Computed values

## Ge<sub>4</sub>MnNb (space group C2/m)
MACE-MPA-0 (machine-learned potential) results
remark: without LO-TO splitting
highest zone-center phonon frequency: 212 cm⁻¹